Simulation summary

[PBEsol+DMFT] TiV2Sb in P42/mmc: largest lasting moment of a d shell in the paramagnet = 0.419 μB, largest instantaneous moment of a d shell = 1.978 μB, mass enhancement of the quasiparticles = 1.370
[PBEsol+DMFT] ZrTi3N4 in Pmmm: largest lasting moment of a d shell in the paramagnet = 0.114 μB, largest instantaneous moment of a d shell = 1.443 μB, mass enhancement of the quasiparticles = 1.177
[PBEsol+DMFT] MnGaGe in P4/nmm, +0.75% shear strain between [110] and [001]: largest lasting moment of a d shell in the paramagnet = 2.420 μB, largest instantaneous moment of a d shell = 2.906 μB
[PBEsol+DMFT] Be5Ti in P6/mmm, on the lattice of Be5Hf: largest lasting moment of a d shell in the paramagnet = 0.247 μB, largest instantaneous moment of a d shell = 1.761 μB, mass enhancement of the quasiparticles = 1.232
[PBEsol+DMFT] tetragonal Pd2Au in #139: largest lasting moment of a d shell in the paramagnet = 0.094 μB, largest instantaneous moment of a d shell = 0.682 μB, mass enhancement of the quasiparticles = 1.175
[PBEsol+DMFT] rhombohedral nickel metasilicate in #148, uniaxial strain ε = -2.25% along [0001]: largest lasting moment of a d shell in the paramagnet = 1.880 μB, largest instantaneous moment of a d shell = 1.911 μB
[PBEsol+DMFT] tetragonal Hf3TaRh2 in #123: largest lasting moment of a d shell in the paramagnet = 0.022 μB, largest instantaneous moment of a d shell = 1.226 μB, mass enhancement of the quasiparticles = 1.026
[PBEsol+DMFT] Co4Ni in Immm, +1.2% biaxial strain in the (100) plane: largest lasting moment of a d shell in the paramagnet = 0.961 μB, largest instantaneous moment of a d shell = 1.670 μB, mass enhancement of the quasiparticles = 2.500